The etch step (*C)3CF + F(g) → (*C)2CF2 + *C• (F• breaking the C-C back bond) on F-terminated diamond(111) with one F per top C atom (0.88 nm² slab cell) was studied in r2SCAN+rVV10 (remark: its electronic state is in doubt), where its ΔZPE of reaction (separated reactants → product) equals 0.07 eV.